First-principles data

Task: estimate the r2SCAN+rVV10 result for a surface Ga atom (bonded to 3 N, and to F of the adsorbate; 0.1 Å below the adsorbate-free surface's top heavy atom) beside intact adsorbed BF3 on clean GaN(10$\bar{1}$0) slab (areal coverage of 1.01 per square nanometer) (remark: partly dissociated, with a bond stretched by over 18%).
Answer: shortest bond length Ga-N 1.84 Å, longest bond length Ga-N 1.94 Å and bond length Ga-F (to the adsorbate) 1.97 Å